Calculated properties

compound; space group; functional; mixing energy relative to MgCd3S4 and MgHg3S4 in the P-4m2 structure [meV per atom]
MgCdHg2S4; P-4m2; PET-MAD-S 1.6 (machine-learned potential); 2.585
tetragonal Mg2CdHg5S8; I-42m, no. 121; vdW-DF2; 1.303